Relaxed structures from a DFT study of the etch step CH2F2(g) → CH2F (on 1 O) + F (on 2 Ga), with the surface's O-Ga formed (CH2F2 breaking its C-F bond) on bare β-Ga2O3(010)

They can include metastable forms, forms that only their symmetry keeps from distorting, and reference structures, such as a clean host or a free molecule. Many lattices were held, and may come from another functional. Learned potentials proposed many of the starting structures, and made any amorphous part.

A slab (1 C, 2 F, 48 Ga, 2 H and 72 O atoms), relaxed in r2SCAN+rVV10 with the first 40 atoms held:
125
Lattice="11.595 0 0 -2.9132 11.8541 0 0 0 25" pbc="T T F"
O 1.456 0.069 6.014
O 7.253 0.069 6.014
O 1.499 3.641 6.036
O 7.296 3.641 6.036
O 4.134 3.983 6
O 9.931 3.983 6
O -1.263 7.878 6.001
O 4.535 7.878 6.001
O 1.372 8.219 6.035
O 7.17 8.219 6.035
O 1.416 11.791 6.014
O 7.213 11.791 6.014
Ga 1.415 1.8 6.404
Ga 7.213 1.8 6.404
Ga -0.049 4.481 6.366
Ga 5.748 4.481 6.366
Ga 2.92 7.38 6.366
Ga 8.718 7.38 6.366
Ga 1.456 10.06 6.404
Ga 7.253 10.06 6.404
Ga 4.34 0.983 7.488
Ga 10.137 0.983 7.488
Ga 3.006 4.064 7.471
Ga 8.803 4.064 7.471
Ga -0.135 7.796 7.471
Ga 5.663 7.796 7.471
Ga -1.469 10.877 7.488
Ga 4.329 10.877 7.488
O 0.099 5.854 7.574
O 5.896 5.854 7.574
O 2.772 6.006 7.574
O 8.57 6.006 7.574
O 0.068 2.008 7.723
O 5.866 2.008 7.723
O 2.818 2.07 7.684
O 8.616 2.07 7.684
O 0.053 9.79 7.684
O 5.85 9.79 7.684
O 2.803 9.852 7.723
O 8.6 9.852 7.723
O 4.295 0.012 9.108
O 7.292 0.006 9.087
O 10.09 0.003 9.095
O 1.561 3.881 9.129
O 7.354 3.88 9.137
O 4.182 4.07 9.064
O 9.98 4.066 9.066
O -1.317 7.792 9.067
O 4.486 7.8 9.067
O 1.302 7.982 9.128
O 7.109 7.981 9.133
O -1.417 11.851 9.099
Ga 0.003 4.923 9.202
Ga 5.799 4.928 9.203
Ga 2.864 6.948 9.198
Ga 8.661 6.929 9.205
Ga 1.542 9.958 9.247
Ga 1.326 1.906 9.253
Ga 7.116 1.911 9.258
Ga 7.35 9.952 9.25
Ga 4.314 1.013 10.643
Ga 10.117 1.007 10.617
Ga 2.994 4.028 10.562
Ga 8.797 4.006 10.566
Ga -0.134 7.832 10.563
Ga 5.671 7.848 10.565
Ga -1.445 10.856 10.626
Ga 4.348 10.854 10.598
O 8.561 2.047 10.677
O 2.759 2.052 10.681
O 0.028 5.925 10.727
O 2.836 5.945 10.718
O 5.839 5.941 10.721
O 8.634 5.919 10.725
O 0.109 9.802 10.691
O 5.907 9.81 10.685
O 2.74 9.971 10.74
O 0.145 1.858 10.756
O 5.939 1.858 10.762
O 8.533 9.993 10.753
O 7.293 3.845 12.14
O 1.512 3.872 12.115
O 4.259 3.944 12.065
O 10.051 3.902 12.1
O -1.388 7.943 12.095
O 1.36 7.989 12.134
O 4.412 7.965 12.113
O 7.168 7.996 12.124
O 4.223 0.041 12.244
O 10.024 0.072 12.245
O 4.438 11.766 12.232
Ga -0.017 4.937 12.33
Ga 5.784 4.95 12.319
Ga 2.892 6.906 12.33
Ga 8.687 6.902 12.325
Ga 1.551 9.971 12.324
Ga 7.37 9.99 12.349
O -1.353 11.777 12.258
Ga 1.329 1.876 12.354
Ga 7.066 1.856 12.378
Ga 10.163 1.463 13.443
Ga 2.931 4.126 13.398
Ga 8.697 4.126 13.417
Ga -0.048 7.707 13.416
Ga 5.78 7.712 13.418
Ga 4.31 10.339 13.382
Ga -1.489 10.403 13.472
Ga 4.329 1.306 13.586
O 2.818 2.292 13.745
O 0.184 1.963 13.823
O 8.601 2.283 13.8
O 2.878 5.862 13.813
O 8.668 5.864 13.812
O -0.007 5.976 13.818
O 5.8 5.98 13.814
O 0.053 9.541 13.828
O 5.865 9.552 13.809
O 2.684 9.903 13.817
O 8.487 9.895 13.834
O 5.955 1.884 13.86
F 3.822 0.163 15.267
H 1.722 10.28 15.903
H 2.802 11.779 15.943
C 1.826 11.335 16.141
F 1.414 11.624 17.379

A slab (1 C, 2 F, 48 Ga, 2 H and 72 O atoms), relaxed in r2SCAN+rVV10 with the first 40 atoms held:
125
Lattice="11.595 0 0 -2.9132 11.8541 0 0 0 25" pbc="T T F"
O 1.456 0.069 6.014
O 7.253 0.069 6.014
O 1.499 3.641 6.036
O 7.296 3.641 6.036
O 4.134 3.983 6
O 9.931 3.983 6
O -1.263 7.878 6.001
O 4.535 7.878 6.001
O 1.372 8.219 6.035
O 7.17 8.219 6.035
O 1.416 11.791 6.014
O 7.213 11.791 6.014
Ga 1.415 1.8 6.404
Ga 7.213 1.8 6.404
Ga -0.049 4.481 6.366
Ga 5.748 4.481 6.366
Ga 2.92 7.38 6.366
Ga 8.718 7.38 6.366
Ga 1.456 10.06 6.404
Ga 7.253 10.06 6.404
Ga 4.34 0.983 7.488
Ga 10.137 0.983 7.488
Ga 3.006 4.064 7.471
Ga 8.803 4.064 7.471
Ga -0.135 7.796 7.471
Ga 5.663 7.796 7.471
Ga -1.469 10.877 7.488
Ga 4.329 10.877 7.488
O 0.099 5.854 7.574
O 5.896 5.854 7.574
O 2.772 6.006 7.574
O 8.57 6.006 7.574
O 0.068 2.008 7.723
O 5.866 2.008 7.723
O 2.818 2.07 7.684
O 8.616 2.07 7.684
O 0.053 9.79 7.684
O 5.85 9.79 7.684
O 2.803 9.852 7.723
O 8.6 9.852 7.723
O 9.978 4.061 9.05
O 4.298 0.016 9.119
O 7.278 0.025 9.06
O 1.575 3.887 9.116
O 4.189 4.098 9.069
O -1.326 7.787 9.052
O 4.493 7.786 9.074
O 1.297 7.98 9.114
O 7.128 7.984 9.149
O -1.419 11.837 9.117
O 7.185 11.848 9.097
O 7.329 3.881 9.164
Ga 0.007 4.899 9.186
Ga 5.797 4.966 9.225
Ga 8.664 6.913 9.206
Ga 2.863 6.951 9.193
Ga 1.527 9.963 9.228
Ga 1.334 1.896 9.256
Ga 7.107 1.919 9.282
Ga 7.356 9.958 9.28
Ga -0.138 7.803 10.529
Ga 4.316 10.876 10.55
Ga 10.122 0.983 10.629
O 8.584 2.03 10.639
Ga 2.992 4.046 10.557
Ga 8.809 3.955 10.551
Ga 5.697 7.89 10.557
O 5.848 9.798 10.623
Ga 4.293 1.013 10.671
O 0.128 1.884 10.744
O 2.767 2.078 10.659
O 0.033 5.904 10.703
O 8.599 5.865 10.702
O 2.89 5.987 10.737
O 0.092 9.79 10.668
O 2.727 9.944 10.745
Ga -1.446 10.878 10.681
O 5.952 1.784 10.811
O 5.829 5.994 10.761
O 8.538 10.007 10.797
O -1.382 7.866 12.03
O 1.494 3.916 12.087
O 10.015 3.903 12.104
O 4.245 3.971 12.052
O 1.385 7.975 12.097
O 7.216 3.76 12.189
O 7.275 8.02 12.164
Ga 1.426 9.951 12.226
O 4.404 11.654 12.248
O 1.303 11.851 12.245
O 1.571 0.021 12.251
O 10.027 0.016 12.259
Ga -0.05 4.943 12.323
Ga 5.778 4.937 12.327
Ga 8.725 6.819 12.302
Ga 2.927 6.945 12.345
O 4.444 8.128 12.26
Ga 1.274 1.943 12.359
Ga 6.914 1.758 12.515
Ga 7.646 9.995 12.528
Ga 4.5 10.029 13.107
Ga 8.646 4.057 13.409
Ga 2.921 4.167 13.384
Ga -0.071 7.712 13.364
Ga 10.101 1.397 13.466
Ga 5.959 7.687 13.488
Ga 4.1 1.159 13.716
O 2.741 2.368 13.716
O 0.124 9.525 13.685
O 0.093 2.012 13.809
O 8.517 2.205 13.791
O 8.621 5.803 13.799
O 2.886 5.9 13.814
O -0.029 5.99 13.805
O 5.774 5.968 13.821
O 2.789 9.836 13.782
Ga -1.222 10.792 13.763
O 6.061 9.526 13.869
O 5.764 1.718 13.952
O 8.77 10.067 13.975
F 2.944 0 14.793
C 2.624 10.083 15.152
H 2.815 11.137 15.393
H 1.635 9.751 15.463
F 3.584 9.335 15.812

A slab (1 C, 2 F, 48 Ga, 2 H and 72 O atoms), relaxed in r2SCAN+rVV10 with the first 40 atoms held:
125
Lattice="11.595 0 0 -2.9132 11.8541 0 0 0 25" pbc="T T F"
O 1.456 0.069 6.014
O 7.253 0.069 6.014
O 1.499 3.641 6.036
O 7.296 3.641 6.036
O 4.134 3.983 6
O 9.931 3.983 6
O -1.263 7.878 6.001
O 4.535 7.878 6.001
O 1.372 8.219 6.035
O 7.17 8.219 6.035
O 1.416 11.791 6.014
O 7.213 11.791 6.014
Ga 1.415 1.8 6.404
Ga 7.213 1.8 6.404
Ga -0.049 4.481 6.366
Ga 5.748 4.481 6.366
Ga 2.92 7.38 6.366
Ga 8.718 7.38 6.366
Ga 1.456 10.06 6.404
Ga 7.253 10.06 6.404
Ga 4.34 0.983 7.488
Ga 10.137 0.983 7.488
Ga 3.006 4.064 7.471
Ga 8.803 4.064 7.471
Ga -0.135 7.796 7.471
Ga 5.663 7.796 7.471
Ga -1.469 10.877 7.488
Ga 4.329 10.877 7.488
O 0.099 5.854 7.574
O 5.896 5.854 7.574
O 2.772 6.006 7.574
O 8.57 6.006 7.574
O 0.068 2.008 7.723
O 5.866 2.008 7.723
O 2.818 2.07 7.684
O 8.616 2.07 7.684
O 0.053 9.79 7.684
O 5.85 9.79 7.684
O 2.803 9.852 7.723
O 8.6 9.852 7.723
O 4.291 0.015 9.106
O 7.29 0.001 9.095
O 10.088 0.006 9.094
O 1.564 3.877 9.128
O 7.358 3.876 9.135
O 4.187 4.064 9.06
O 9.982 4.06 9.067
O -1.316 7.791 9.063
O 4.486 7.8 9.066
O 1.304 7.984 9.128
O 7.109 7.981 9.132
O -1.421 11.848 9.107
Ga 1.323 1.901 9.25
Ga 0.005 4.918 9.199
Ga 5.803 4.924 9.201
Ga 2.865 6.95 9.197
Ga 8.663 6.931 9.205
Ga 7.346 9.953 9.249
Ga 7.115 1.906 9.253
Ga 1.54 9.96 9.253
Ga 4.315 1.014 10.638
Ga 10.115 1.004 10.617
Ga 3 4.031 10.553
Ga 8.799 4.01 10.567
Ga -0.133 7.834 10.561
Ga 5.671 7.847 10.564
Ga -1.45 10.853 10.642
Ga 4.341 10.851 10.615
O 8.559 2.047 10.686
O 2.756 2.055 10.692
O 0.035 5.922 10.718
O 2.834 5.941 10.714
O 5.838 5.937 10.715
O 8.63 5.917 10.723
O 0.105 9.808 10.687
O 5.906 9.815 10.685
O 0.137 1.871 10.753
O 5.937 1.865 10.758
O 2.725 9.99 10.754
O 8.524 9.998 10.752
O 1.51 3.874 12.124
O 4.265 3.944 12.061
O 7.307 3.856 12.134
O 10.063 3.899 12.105
O -1.393 7.917 12.071
O 1.351 7.988 12.121
O 4.406 7.954 12.094
O 7.149 7.992 12.118
O 4.441 11.781 12.244
O 4.219 0.065 12.254
O 10.035 0.085 12.251
Ga 1.333 1.885 12.331
Ga -0.017 4.954 12.327
Ga 5.792 4.957 12.317
Ga 2.882 6.919 12.32
Ga 8.674 6.908 12.322
Ga 1.53 9.978 12.349
Ga 7.361 9.988 12.346
O -1.358 11.796 12.266
Ga 7.094 1.865 12.357
Ga 10.188 1.482 13.438
Ga 8.705 4.136 13.419
Ga 2.937 4.155 13.385
Ga -0.064 7.722 13.404
Ga 5.757 7.724 13.413
Ga 4.286 10.386 13.436
Ga 4.368 1.365 13.543
Ga -1.505 10.469 13.538
O 0.225 1.93 13.848
O 5.981 1.943 13.843
O 2.844 2.326 13.771
O 8.628 2.297 13.811
O 2.878 5.882 13.811
O 8.667 5.871 13.813
O -0.006 5.988 13.817
O 5.796 5.988 13.811
O 0.038 9.555 13.773
O 5.844 9.563 13.798
O 2.666 9.911 13.829
O 8.482 9.865 13.812
F 3.677 0.283 15.423
H 2.079 1.503 15.629
F -1.327 11.413 15.563
C 2.445 0.549 16.005
H 2.561 0.427 17.079

A slab (1 C, 2 F, 48 Ga, 2 H and 72 O atoms), relaxed in r2SCAN+rVV10 with the first 40 atoms held:
125
Lattice="11.595 0 0 -2.9132 11.8541 0 0 0 25" pbc="T T F"
O 1.456 0.069 6.014
O 7.253 0.069 6.014
O 1.499 3.641 6.036
O 7.296 3.641 6.036
O 4.134 3.983 6
O 9.931 3.983 6
O -1.263 7.878 6.001
O 4.535 7.878 6.001
O 1.372 8.219 6.035
O 7.17 8.219 6.035
O 1.416 11.791 6.014
O 7.213 11.791 6.014
Ga 1.415 1.8 6.404
Ga 7.213 1.8 6.404
Ga -0.049 4.481 6.366
Ga 5.748 4.481 6.366
Ga 2.92 7.38 6.366
Ga 8.718 7.38 6.366
Ga 1.456 10.06 6.404
Ga 7.253 10.06 6.404
Ga 4.34 0.983 7.488
Ga 10.137 0.983 7.488
Ga 3.006 4.064 7.471
Ga 8.803 4.064 7.471
Ga -0.135 7.796 7.471
Ga 5.663 7.796 7.471
Ga -1.469 10.877 7.488
Ga 4.329 10.877 7.488
O 0.099 5.854 7.574
O 5.896 5.854 7.574
O 2.772 6.006 7.574
O 8.57 6.006 7.574
O 0.068 2.008 7.723
O 5.866 2.008 7.723
O 2.818 2.07 7.684
O 8.616 2.07 7.684
O 0.053 9.79 7.684
O 5.85 9.79 7.684
O 2.803 9.852 7.723
O 8.6 9.852 7.723
O 4.295 0.012 9.108
O 7.291 0.005 9.089
O 10.09 0.002 9.095
O 1.565 3.881 9.127
O 7.357 3.881 9.137
O 4.186 4.069 9.063
O 9.984 4.067 9.065
O -1.318 7.792 9.067
O 4.486 7.801 9.067
O 1.303 7.982 9.129
O 7.109 7.982 9.133
O -1.416 11.85 9.098
Ga 0.008 4.923 9.202
Ga 5.802 4.928 9.204
Ga 2.865 6.948 9.197
Ga 8.661 6.929 9.205
Ga 1.543 9.957 9.247
Ga 1.328 1.905 9.252
Ga 7.118 1.911 9.258
Ga 7.35 9.951 9.251
Ga 4.317 1.012 10.643
Ga 10.119 1.008 10.615
Ga 3 4.028 10.56
Ga 8.803 4.007 10.565
Ga -0.135 7.832 10.563
Ga 5.668 7.849 10.566
Ga -1.442 10.852 10.624
Ga 4.351 10.854 10.602
O 8.564 2.05 10.676
O 2.761 2.051 10.681
O 0.031 5.925 10.727
O 2.837 5.944 10.716
O 5.842 5.943 10.72
O 8.634 5.92 10.726
O 0.112 9.8 10.69
O 5.908 9.81 10.686
O 2.743 9.97 10.74
O 0.147 1.859 10.754
O 5.94 1.86 10.763
O 8.534 9.992 10.752
O 7.294 3.847 12.144
O 1.518 3.871 12.112
O 4.266 3.946 12.063
O 10.055 3.903 12.099
O -1.388 7.943 12.094
O 1.365 7.99 12.139
O 4.411 7.961 12.111
O 7.167 8 12.128
O 4.226 0.037 12.242
O 10.026 0.074 12.244
O 4.441 11.775 12.231
Ga 1.337 1.874 12.35
Ga -0.01 4.934 12.33
Ga 5.787 4.958 12.32
Ga 2.894 6.9 12.33
Ga 8.686 6.904 12.326
Ga 1.563 9.968 12.324
O -1.349 11.775 12.256
Ga 7.065 1.863 12.38
Ga 7.372 9.991 12.35
Ga 10.168 1.467 13.441
Ga 2.938 4.121 13.396
Ga 8.703 4.128 13.417
Ga -0.047 7.705 13.415
Ga 5.775 7.72 13.42
Ga 4.314 10.37 13.404
Ga -1.486 10.402 13.471
Ga 4.332 1.296 13.589
O 2.824 2.289 13.741
O 0.19 1.965 13.818
O 8.606 2.286 13.801
O 2.879 5.857 13.812
O 8.672 5.865 13.812
O -0.006 5.973 13.818
O 5.801 5.987 13.815
O 0.054 9.537 13.832
O 5.863 9.56 13.808
O 2.687 9.918 13.826
O 8.49 9.899 13.835
O 5.958 1.872 13.867
F 3.745 0.144 15.244
H 1.543 10.206 15.845
C 1.655 11.244 16.148
H 2.657 11.663 16.054
F 1.149 11.481 17.362

A slab (1 C, 2 F, 48 Ga, 2 H and 72 O atoms), relaxed in r2SCAN+rVV10 with the first 40 atoms held:
125
Lattice="11.595 0 0 -2.9132 11.8541 0 0 0 25" pbc="T T F"
O 1.456 0.069 6.014
O 7.253 0.069 6.014
O 1.499 3.641 6.036
O 7.296 3.641 6.036
O 4.134 3.983 6
O 9.931 3.983 6
O -1.263 7.878 6.001
O 4.535 7.878 6.001
O 1.372 8.219 6.035
O 7.17 8.219 6.035
O 1.416 11.791 6.014
O 7.213 11.791 6.014
Ga 1.415 1.8 6.404
Ga 7.213 1.8 6.404
Ga -0.049 4.481 6.366
Ga 5.748 4.481 6.366
Ga 2.92 7.38 6.366
Ga 8.718 7.38 6.366
Ga 1.456 10.06 6.404
Ga 7.253 10.06 6.404
Ga 4.34 0.983 7.488
Ga 10.137 0.983 7.488
Ga 3.006 4.064 7.471
Ga 8.803 4.064 7.471
Ga -0.135 7.796 7.471
Ga 5.663 7.796 7.471
Ga -1.469 10.877 7.488
Ga 4.329 10.877 7.488
O 0.099 5.854 7.574
O 5.896 5.854 7.574
O 2.772 6.006 7.574
O 8.57 6.006 7.574
O 0.068 2.008 7.723
O 5.866 2.008 7.723
O 2.818 2.07 7.684
O 8.616 2.07 7.684
O 0.053 9.79 7.684
O 5.85 9.79 7.684
O 2.803 9.852 7.723
O 8.6 9.852 7.723
O 4.292 0.005 9.096
O 7.289 0.003 9.094
O 10.09 0.005 9.095
O 1.566 3.882 9.131
O 7.365 3.883 9.128
O 4.187 4.067 9.063
O 9.986 4.068 9.066
O -1.313 7.792 9.067
O 4.491 7.791 9.078
O 1.309 7.977 9.134
O 7.107 7.978 9.136
O -1.418 11.852 9.097
Ga 1.327 1.907 9.248
Ga 7.126 1.911 9.248
Ga 0.009 4.925 9.203
Ga 5.806 4.925 9.198
Ga 2.871 6.939 9.205
Ga 8.662 6.936 9.205
Ga 7.339 9.948 9.253
Ga 1.544 9.95 9.252
Ga 4.325 1.015 10.613
Ga 10.122 1.01 10.615
Ga 3.006 4.023 10.561
Ga 8.806 4.023 10.567
Ga -0.133 7.835 10.567
Ga 5.673 7.837 10.592
Ga -1.453 10.842 10.615
Ga 4.35 10.848 10.612
O 0.145 1.873 10.747
O 5.939 1.882 10.745
O 2.765 2.053 10.684
O 8.565 2.055 10.679
O 0.04 5.927 10.727
O 2.838 5.932 10.729
O 5.837 5.926 10.719
O 8.637 5.932 10.728
O 0.108 9.802 10.686
O 5.903 9.805 10.678
O 2.732 9.986 10.751
O 8.522 9.989 10.756
O 1.518 3.864 12.13
O 4.269 3.914 12.085
O 7.326 3.863 12.123
O 10.069 3.909 12.097
O -1.39 7.935 12.096
O 4.412 7.933 12.125
O 1.37 7.997 12.141
O 4.234 0.075 12.235
O 10.037 0.087 12.242
O 7.145 7.99 12.151
O -1.348 11.784 12.237
O 4.439 11.8 12.226
Ga 1.323 1.866 12.337
Ga 7.122 1.876 12.336
Ga -0.01 4.949 12.334
Ga 5.797 4.945 12.316
Ga 2.888 6.905 12.337
Ga 8.669 6.911 12.336
Ga 1.565 9.988 12.349
Ga 7.346 9.992 12.36
Ga 2.922 4.117 13.404
Ga 8.719 4.135 13.42
Ga -0.047 7.726 13.414
Ga 4.389 1.441 13.453
Ga 10.184 1.463 13.452
Ga 5.734 7.739 13.478
Ga -1.493 10.416 13.457
Ga 4.304 10.438 13.458
O 5.875 9.624 13.729
O 0.209 1.956 13.826
O 6 1.963 13.823
O 2.836 2.283 13.795
O 8.628 2.295 13.8
O 2.913 5.852 13.827
O 8.716 5.868 13.822
O 0.044 5.992 13.819
O 5.848 5.973 13.799
O 0.058 9.568 13.793
O 2.685 9.943 13.836
O 8.492 9.903 13.832
F 4.609 7.921 15.397
H 4.705 5.952 15.797
H 3.131 6.818 16.206
C 4.219 6.831 16.216
F 4.686 7.111 17.447
